First-principles data

* amorphous Si₃N₄ with 4.3×10¹⁴ cm⁻² NH₂ and 4.3×10¹⁴ cm⁻² NH, reaction N-H* + Ta(NMe2)5 → N-Ta(NMe2)4* + HNMe2 (Ta(NMe2)5 = pentakis(dimethylamido)tantalum), 1.16 nm² of surface per supercell: optB88-vdW//r2SCAN+rVV10 (remark: r2SCAN+rVV10 missed its lab check on barriers; its edge-sharing tetrahedra may be unusually reactive; one patch of a glass that a learned potential made; the slab has a lower form) transition-state energy relative to the adsorbed state 0.65 eV, transition-state energy relative to the separated reactants -0.62 eV
* the reaction SiBr3N(CH3)2* → SiBr2N(CH3)2* + Br* on Si-terminated tetragonal WSi2(112): harmonic transition-state theory on r2SCAN+rVV10//rev-vdW-DF2 (remark: the same calculation in rev-vdW-DF2 missed its lab check on barriers) log10(kf/s⁻¹) at 200 °C 6.3, log10(kf/s⁻¹) at 300 °C 7.4, log10(kf/s⁻¹) at 400 °C 8.2, lg(k_rev/s⁻¹) at 300 °C, site-normalised, unit coverages -8.1, log10 of the reactive sticking coefficient at 300 °C -2.2
* H_i in low-density a-InGaZnO₄ (ρ = 5.24 g/cm³), 168-atom supercell, sample 8, EF at the CBM, referenced to ½H₂: r2SCAN meta-GGA (remark: a learned potential made the glass; the activation energy is too high, to judge by measurements) sum of the lowest formation energy and the long-range migration barrier, charge +1 0.32 eV
* gas-phase reaction Nb(NtBu)(NEt2)3 + SiH4 → Nb(NtBu)H(NEt2)2 + SiH3(NEt2): PBE0-D3(BJ)//ωB97M-V (remark: not checked against measurements; the saddle lies below the separated products; a lower saddle may have been missed) one-step barrier height in enthalpy at 298 K with respect to the free reactants 41.6 kJ mol⁻¹
* cyclo[C(CH₂CH₃)(O)CCCHCH]* + O* → cyclo[C(CH₂CH₃)(O)CCCCH]* + OH* on Ru(101̄5): rev-vdW-DF2 dTS(C-H), breaking bond 1.53 angstrom, H-O bond length in the transition state (forming bond) 1.25 angstrom, imaginary frequency of the transition state (magnitude, rigid slab) 1763 cm-1, q_Bader(ads) at the TS -2.11 e, zero-point vibrational energy correction to the forward reaction barrier -0.19 eV
* substrate-free TiO₂ film (tetragonal rutile, P42/mnm) with (101) orientation and 6 layers of cations, (2×1) surface cell of 50 Å², 1 H₂O adsorbed per side: PBEsol on r2SCAN+rVV10 geometries (remark: the same calculation in r2SCAN+rVV10 missed its lab check) surface energy γ (mean of both faces, relative to the crystal and free H2O at 0 K) 0.68 J m⁻², [E(slab + n H₂O) − E(bare slab) − n E(H₂O)]/n -1.409 eV
* β-Ga₂O₃, Cr-for-Ga substitution, Ga site, CN = 6 (O), d_avg = 2.00 Å, M = 2 μB (q = +1), 3 μB (q = 0): r2SCAN + one-dimensional multiphonon theory with HSE06 coupling (remark: other routes probably dominate; such values missed their lab check badly, and real capture can be far faster) electron capture cross section by direct multiphonon emission at room temperature for the defect in charge state +1 1.1e-23 cm²
* SrNiIn4 (Cmcm), r2SCAN structure, axes a < c < b: LAK + Boltzmann transport with a constant mean free path (remark: not checked against measurements) transverse ordinary magnetoresistance Δρ/ρ0 (three-axis mean, B × mean free path = 100 T·nm) 3.6 %, transverse ordinary magnetoresistance Δρ/ρ0 (three-axis mean, B × mean free path = 1000 T·nm) 69 %, longitudinal orbital MR ratio [ρ(B) − ρ(0)]/ρ(0) at Bℓ = 100 T nm, three-axis mean 1.5 %, longitudinal orbital MR ratio [ρ(B) − ρ(0)]/ρ(0) at Bℓ = 1000 T nm, three-axis mean 21 %
* Cu(100), with half a layer of Cl in fourfold hollows (c(2×2)), butanethiol adsorbed, 1.01 nm² of surface per supercell: r2SCAN+rVV10 (remark: not checked against measurements) adsorption energy for molecular (undissociated) adsorption, negative if favorable -0.43 eV
* the gas-phase protolysis MoO2Cl2 + HCOOH → MoO2(HCOO)Cl + HCl: transition-state theory with Eckart tunneling on r2SCAN-D4//ωB97X-D3(BJ) (remark: the same calculation in ωB97M-V missed its lab check on rates) log₁₀ of the second-order rate constant (cm³ molecule⁻¹ s⁻¹) in the infinite-pressure limit at 100 °C -17.6, log₁₀ of the second-order rate constant (cm³ molecule⁻¹ s⁻¹) in the infinite-pressure limit at 200 °C -17.0, log₁₀ of the second-order rate constant (cm³ molecule⁻¹ s⁻¹) in the infinite-pressure limit at 300 °C -16.6, log₁₀ of the second-order rate constant (cm³ molecule⁻¹ s⁻¹) in the infinite-pressure limit at 400 °C -16.2
* Ge(100)-(2×1) with each dimer carrying OH on one atom and H on the other, OH always on the same side of the row, reaction O-H* + WF6 → O-WF5* + HF (first ligand exchange), slab model with a 1.28 nm² lateral cell: transition-state theory on rev-vdW-DF2//r2SCAN+rVV10 (remark: r2SCAN+rVV10 missed its lab check on barriers) log10 of the reaction rate per free site in s⁻¹ from the gas at 1 Torr and 100 °C 0.3, log10 of the reaction rate per free site in s⁻¹ from the gas at 1 Torr and 200 °C 0.4, log10 of the reaction rate per free site in s⁻¹ from the gas at 1 Torr and 300 °C 0.4, log10 of the reaction rate per free site in s⁻¹ from the gas at 1 Torr and 400 °C 0.5, log10 of the rate constant in s⁻¹ from the adsorbed state at 100 °C 4.5, log10 of the rate constant in s⁻¹ from the adsorbed state at 200 °C 6.3
* gas-phase dissociative electron attachment e⁻ + Si(NH2)(OMe) → Si(NH2) + OCH3⁻: B2GP-PLYP-D3(BJ)//ωB97X-D3(BJ) (remark: not checked against measurements) 0 K thermochemical threshold energy 3.10 eV
* bare AlN(101̄0) surface, Mo atom (in ClMoO2; bonded to 2 O and Cl, and to N of the surface) of the adsorbed product of the step MoO2Cl2 → MoO2Cl* + Cl*, coverage = 1.08/nm2: r2SCAN+rVV10 (remark: the product may have lower forms) shortest Mo–O bond 1.67 angstrom, length of the longest molybdenum–oxygen bond 1.83 angstrom, Mo–Cl bond length 2.28 angstrom, d(Mo–N_surf) 1.83 angstrom, height relative to the topmost heavy atom of the surface before adsorption 1.9 angstrom
* OH-terminated amorphous SiO₂ (4.1 OH nm⁻²), reaction O-H* + HfCp2Cl2 → O-Hf(C5H5)2Cl* + HCl (HfCp2Cl2 = dichlorobis(cyclopentadienyl)hafnium) at a full inhibitor layer of (dimethylamino)trimethylsilane (bound by SiMe3(NMe2) + H* → SiC3H9* + C2H7N; 2.8 per nm²), 1.45 nm² surface unit cell, gas-phase pressure of 10 Pa: transition-state theory on rev-vdW-DF2//r2SCAN+rVV10 (remark: not checked against measurements; a higher saddle may lie on the way; one patch of a glass that a learned potential made; the slab has a lower form; with estimated vibrations) log10(k/s⁻¹) from the adsorbed state at 250 °C -20.7
* initially clean NiAl(110) after adsorption of 4.3 Cl atoms per nm², periodic surface cell, 0.92 nm² in area: r2SCAN+rVV10 (remark: from a provisional projection) mean ICOHP of the intact Al–Ni back bonds before modification, for surface Al bonded to 1 Cl of the added atoms -1.42 eV, back-bond strength as mean ICOHP after modification, intact Al–Ni bonds of surface Al bonded to 1 added Cl -1.33 eV
* NH3 adsorbed on a free monolayer of WS2, coverage 0.72 per nm², intact: RPA@PBEsol//r2SCAN+rVV10 (remark: not checked against measurements) adsorption energy E_ads (negative = exothermic) -0.10 eV
* gas-phase reaction AlMe3(OMe2) → AlMe3 + Me2O: a collision-limit estimate on CCSD(T)//PBE0-D3(BJ) (remark: not checked against measurements) log10 k∞ (s⁻¹), upper bound, 200 °C 8.7, log10 k∞ (s⁻¹), upper bound, 300 °C 10.2, log10 k∞ (s⁻¹), upper bound, 400 °C 11.3
* one additional N atom incorporated in an amorphous Ta₃₆Si₁₄N₅₀ matrix, in one cell, at the highest saddle of the easiest endless path, with nearby atoms Si 1.66, Ta 2.03, Ta 2.05 Å away, without zero-point energy: PBEsol on rescaled r2SCAN geometries (remark: not checked against measurements; a cell of the glass isn't fully settled; exchange with the host's own atoms wasn't searched, and may be easier; for H in metallic glasses such barriers are mostly above the measured ones; a learned potential made the glass) activation energy for permeation per atom relative to N₂ gas 0.92 eV, activation energy for diffusion 2.71 eV
* GaAuCa (Pnma, No. 62), relaxed using the r2SCAN functional, b the shortest axis and c the longest: LAK ρλ along the a axis at constant λ 30.1 ×10⁻¹⁶ Ω m², ρ₀λ product along b (constant mean free path approximation) 16.2 ×10⁻¹⁶ Ω m², ρ₀λ product along c (constant mean free path approximation) 15.7 ×10⁻¹⁶ Ω m², ρ0λ from the directionally averaged conductivity in the constant-mean-free-path approximation 18.9 ×10⁻¹⁶ Ω m²
* Ir(111) with adsorbed CNC(CH₃)NCO: rev-vdW-DF2 Bader net charge Q_ads -0.63 e, change in work function due to adsorption of one adsorbate per 1.03 nm² -0.35 eV, highest unscaled harmonic adsorbate frequency ω_max 3072 cm-1
* amorphous In-Ga-Zn-O (In:Ga:Zn = 4:1:1), O atom (bonded to 2 In and 1 Ga; to 2 In, 1 Ga and 1 Zn without the defect; 2.49 Å from the defect) at an O vacancy (charge +2; the missing O was bonded to 3 In and 1 Ga; nearest metals Ga at 1.6 Å, In at 2.1 Å, In at 2.5 Å, In at 2.8 Å and In at 3.3 Å): LAK on r2SCAN geometries (remark: such values missed their lab check; a learned potential made the glass) ¹⁷O QCC (C_Q) 5.54 MHz
* PhSH adsorbed on bare Co(0001), molecular adsorbate, areal density 1.19 nm⁻²: r2SCAN+rVV10 (remark: at best metastable, as a reacted form is lower in r2SCAN+rVV10) sum of the net atomic Bader charges over the adsorbate -0.80 e, ΔWF on adsorption -1.62 eV, adsorbate spin magnetic moment from Hirshfeld partitioning (absolute value) 0.33 μ_B
* structural model 3 of SiO₂ on (001)-oriented Si, Si atom (bonded to 4 Si at 2.35 to 2.57 Å; 2.1 Å from the defect's centre; 7.7 Å into the Si from the interface) at a Si vacancy (charge -2; 8.8 Å into the Si from the interface) in a stack: PBEsol ΔSCF on HSE06 geometries (remark: atoms' shifts narrowly missed their lab check; one small model of the interface; the carrier is trapped on other atoms nearby; the frozen core made Si's shifts 12% too large in test molecules) ΔBE (Si 2p, same atom, with defect minus without) -0.75 eV, initial-state component of the Si 2p CLS vs. the same atom in the defect-free cell -0.59 eV, final-state contribution to the Si 2p core-level shift relative to the same atom without the defect -0.16 eV
* the first intermediate in the aqueous cleavage of the Si-Si bond of Si(BH3⁻)(SiH3)(OH)-SiH3 (a cluster model of silicon with boron) by OH⁻, 3 further explicit waters, etchant at 1 mol/L, associative path; at this point: adduct: ωB97M-V/SMD//B3LYP-D4 (remark: continuum solvation is poor at so high a charge) Si-Si Wiberg bond order (bond to the leaving group) 0.66, intrinsic atomic orbital (IAO) charge on the Si center 0.89 e, IAO charge q(Si) of the leaving atom 0.08 e
* CH₃F(ads) on Al₃Ti(110) with Al termination: optB88-vdW//rev-vdW-DF2 (remark: the same calculation in rev-vdW-DF2 missed its lab check on binding energies) ΔG of adsorption at 200 °C and a pressure of 10 Pa, harmonic adsorbate model 0.74 eV, ΔG of adsorption at 300 °C and a pressure of 10 Pa, harmonic adsorbate model 0.93 eV, ΔG of adsorption at 400 °C and a pressure of 10 Pa, harmonic adsorbate model 1.12 eV
* hydroxylated monoclinic HfO2(-111), with 2.3 terminal OH and 2.3 bridging OH per nm², surface O atom (bonded to 2 H and Hf; donating an H bond to O; 0.2 Å above the adsorbate-free surface's top heavy atom) beside intact adsorbed (3-aminopropyl)triethoxysilane, coverage 0.76 per nm²: r2SCAN on r2SCAN+rVV10 geometries (remark: partly dissociated, with a bond stretched by over 18%; a bond of the surface opens) ground-state Bader charge of O -1.34 e, Bader charge of O with the core hole (hole charge included) -0.90 e
* gas-phase reaction Co(EtCp)2 + NH3 → Co(EtCp)(NH2) + EtCpH: transition-state theory on ωB97M(2)//PBE0-D3(BJ) (remark: not checked against measurements; the saddle lies below the separated products; far from the other functionals; a ground state's spin is unsure; the products need a change of spin; the barrier from the reactants' complex may be much higher) common logarithm of the pseudo-unimolecular rate constant in s⁻¹ at 200 °C with the co-reactant at 100 Pa -18.3, common logarithm of the pseudo-unimolecular rate constant in s⁻¹ at 300 °C with the co-reactant at 100 Pa -13.7, common logarithm of the pseudo-unimolecular rate constant in s⁻¹ at 400 °C with the co-reactant at 100 Pa -11.3
* titanium substituted for cobalt at the Σ11 (113)[11̄0] symmetrical tilt grain boundary in fluorite-structured CoSi₂, area per solute atom of 0.94 nm²: DFT (PBEsol) (remark: not checked against measurements; the fracture surfaces are metastable) Rice-Wang change in cleavage work per impurity atom (negative when embrittling), impurity at its minimum-energy site on either cleaved surface -0.75 eV
* gaseous NEt⁺, doublet, rearranged, cation of: ethylnitrene: ωB97X-D3(BJ) Hirshfeld partial charge on nitrogen 0.10 e, integrated spin density on the N atom (Hirshfeld partitioning) 0.69
* gas-phase reaction SiH3(tBu) → SiH4 + Me2C=CH2: transition-state theory on r2SCAN-D4//PBE0-D3(BJ) (remark: not checked against measurements) base-10 logarithm of the high-pressure limiting rate constant (in s⁻¹) at 200 °C -24.3, base-10 logarithm of the high-pressure limiting rate constant (in s⁻¹) at 300 °C -17.7, base-10 logarithm of the high-pressure limiting rate constant (in s⁻¹) at 400 °C -13.0
* the reaction NiI2* → NiI* + I* on Ni(111): optB88-vdW//rev-vdW-DF2 (remark: the same calculation in rev-vdW-DF2 missed its lab check; the saddle has no imaginary mode on a rigid slab) activation energy (Ea) relative to the adsorbed reactant state 0.33 eV
* opening of the adsorbed cyclo[C(CH)CCCHCH] ring into CHC(C)CHCHC* on Si-terminated NiSi₂(111): harmonic transition-state theory on r2SCAN+rVV10//rev-vdW-DF2 (remark: the same calculation in rev-vdW-DF2 missed its lab check on barriers; the saddle has no imaginary mode on a rigid slab) log10(kf/s⁻¹) at 200 °C -6.7, log10(kf/s⁻¹) at 300 °C -3.2, log10(kf/s⁻¹) at 400 °C -0.7